Task: estimate the r2SCAN-D4/SMD//B3LYP-D4 result for the Si(OH)3-N(SiH3)2 + NH4⁺/HF2⁻ reaction in water (Si–N cleavage, silicon nitride cluster model) (3 further explicit waters, etchant at 1 mol/L, its parts already together, associative path) (remark: this method missed its lab check; ωB97M-V's Si-N barriers are far below those from measured etch rates).
Answer: Gibbs energy barrier at 25 °C (largest rise from the reactants or any minimum reached first) 64.7 kJ/mol and log10 of the Eyring rate per bond in s⁻¹ (25 °C, 1 mol/L of preassociated etchant) 1.5

Task: estimate the r2SCAN+rVV10//rev-vdW-DF2 result for MoOCl4* → MoCl4* + O* on Mo(110) already carrying 23.2 × 10¹⁴ B adatoms/cm² (1.12 nm² cell) (remark: the same calculation in rev-vdW-DF2 missed its lab check on clean surfaces' barriers; an adsorbed state may be short-lived; an earlier saddle may be higher).
Answer: activation barrier from the adsorbed reactant 0.97 eV

Q: What does HSE06 on r2SCAN+rVV10 geometries give for the 180° domain wall on (21-30) in wurtzite Al0.917B0.083N (an IDB* with a kink every 2½ cells, whose step moves those kinks, one random arrangement of 216 sites) (remark: not checked against measurements)?
A: The wall energy is 261 mJ/m².

Task: estimate the PBEsol on HSE06 geometries result for a vacancy–vacancy defect pair (Va_C–Va_Si) in 3C-silicon carbide (3C polytype, charge 0, spin 1, about C3v symmetry) (remark: such values missed their lab check; not corrected for spin contamination).
Answer: zero-field splitting D (spin-spin part only) 1673 MHz and size of the zero-field splitting E (spin-spin part only) 0.00 MHz

Task: estimate the RPBE ΔSCF on r2SCAN+rVV10 geometries result for a C atom (bonded to 3 F and C; one of 2 alike) of intact adsorbed hexafluoroacetylacetone (enol) on Ru(0001)-p(2×2)-O (θ = 1/4, hcp sites) (coverage 0.99 per nm²) (remark: not checked against measurements).
Answer: core-level C 1s binding-energy shift (relative to C bonded to 3 F and C in gaseous Hhfac, 1.32, 1.34, 1.35 and 1.54 Å from its heavy neighbours, after adding the adsorbate-free surface's work function) -2.30 eV

Q: What does transition-state theory on r2SCAN+rVV10 give for the reaction Zr-O + H2 → Zr-H + H-O of one molecule with one Zr-O bond in amorphous phase of ZrO2 (at one 2.07 Å bond picked for a low transition state, with the attacked Zr bonded to 6 O, and the leaving O to 3 Zr at angles of 126° and 129° to the bond) (remark: not checked against measurements; a learned potential made the glass; other bonds change too; may be several orders of magnitude too high; the search is unsure in glasses with a metal; the attacked bond doesn't fully break; a higher saddle may lie on the way; no tunnelling or back reaction)?
A: The log10 of the rate constant in s⁻¹ (once the molecule is beside the bond, 25 °C) is 7.6 and the log10 of the rate per bond in s⁻¹ (in equilibrium with the gas at 1 bar, 25 °C) is -8.9.

Q: What does transition-state theory on rev-vdW-DF2//r2SCAN+rVV10 give for the reaction O-[C3H9Si]* + Ta(NtBu)(NMe2)3 → O-Ta(NtBu)(NMe2)2* + [C3H9Si]NMe2 (Ta(NtBu)(NMe2)3 = (tert-butylimido)tris(dimethylamido)tantalum) at a full inhibitor layer of (dimethylamino)trimethylsilane (bound by SiMe3(NMe2) + H* → SiC3H9* + C2H7N; 0.7 per nm²) on methylated amorphous SiO2 as a model for SiOCH, with 2.8 Si–CH3 nm⁻² and 1.4 OH nm⁻² (1.45 nm² cell, gas at 10 Pa) (remark: not checked against measurements; from a constrained structure, not a true saddle; one patch of a glass that a learned potential made; the slab may have a lower form; with estimated vibrations)?
A: The log10 of the net rate per site in s⁻¹, ignoring competing reactions (150 °C) is -16.8, the log10 of the net rate per site in s⁻¹, ignoring competing reactions (250 °C) is -14.3 and the log10 of the net rate per site in s⁻¹, ignoring competing reactions (350 °C) is -12.5.

Q: What does r2SCAN+rVV10 give for the reaction Hf* + 4 F* + PMe3(g) → Hf vacancy + HfF4(PMe3)(g) at a top Hf atom (originally bonded to 6 F) on HfF4(100) surface (1.52 nm² cell) (remark: not checked against measurements)?
A: The overall reaction energy per atom removed is 2.65 eV.

Task: estimate the RPBE result for hydrogen in an interstitial position in hcp cobalt (in the lowest form on its migration path) (remark: a rival form or path lies close; this method missed its lab check).
Answer: relaxation volume 2.0 Å³

Task: estimate the HSE06 result for an aluminum–fluorine defect pair (Al_Ga–F_i) in IGZO [P2/m] (Ga and Zn ordered in rows, charge +2, spin 3/2, about C1 symmetry, nucleus: O with 1 Ga at 1.84 Å and 1 Al at 1.96 Å, 3.74 Å from the atom with the most spin).
Answer: principal ¹⁷O hyperfine value (smallest in size) 17.6 MHz, principal ¹⁷O hyperfine value (middle in size) 17.7 MHz, principal ¹⁷O hyperfine value (largest in size) -85.6 MHz and core-polarization part of the isotropic ¹⁷O hyperfine coupling 29.5 MHz

Task: estimate the scalar-relativistic MP2 result for a two-atom system of uncharged Ca and Sb in free space (lowest electronic state found, relative to the separate atoms) (remark: not checked against measurements; less sure, as one determinant describes the pair poorly).
Answer: interaction energy (2.6 Å apart) -0.049 eV

Task: estimate the PBEsol ΔSCF on HSE06 geometries result for the mean line of the regular Si atoms inside the amorphous SiO2 in a stack of amorphous HfO2 on amorphous SiO2 (model 2) (remark: one small model of the interface).
Answer: core-level Si 2p binding energy (from the valence band maximum of amorphous HfO2, calibrated to one measured line) 101.04 eV